Calculated properties

DFT-r2SCAN predicts that D024 HfPd3 [P63/mmc] has an interband ε2 averaged over 800–2500 nm of 12. DFT-r2SCAN gives PtCu₃Au₂ [No. 65] an interband ε2 averaged over 800–2500 nm of 26. DFT-r2SCAN predicts that LaNi₄Ir [No. 65] has an interband ε2 averaged over 800–2500 nm of 48. DFT-r2SCAN predicts that MgPd₅Si [No. 123] has an interband ε2 averaged over 800–2500 nm of 27. DFT-r2SCAN predicts that Ta₃CS₃ [No. 11] has an interband ε2 averaged over 800–2500 nm of 14. DFT-r2SCAN gives V₂RhGa [No. 139] an interband ε2 averaged over 800–2500 nm of 42. DFT-r2SCAN gives BaYSn₂ [No. 123] an interband ε2 averaged over 800–2500 nm of 20. DFT-r2SCAN predicts that CaAuSn [No. 62] has an interband ε2 averaged over 800–2500 nm of 20.